DFT results

Calculations on electron-impact ion-pair formation from gas-phase CoF$_3$ giving CoF$_2$⁺ and F⁻ with CCSD(T)//ωB97X-D3(BJ) (remark: not checked against measurements) yield a thermochemical threshold energy at 0 K of 10.94 eV. With B2GP-PLYP-D3(BJ)//ωB97X-D3(BJ), we obtain for the reaction CF$_3$CO(g) + e⁻ → CF$_2$CO⁺(g) + F(g) + 2e⁻ (parent molecule: trifluoroacetyl radical) (remark: not checked against measurements) a thermochemical threshold energy at 0 K of 13.11 eV.